Simulation summary

Within r2SCAN meta-GGA, CaYPt4 [F-43m] is found to have a plasma energy ħω_p of 4.81 eV, a Fermi-surface rms average of vF of 4.94 ×10⁵ m/s and a ρ0 × λ of 11.5 ×10⁻¹⁶ Ω m².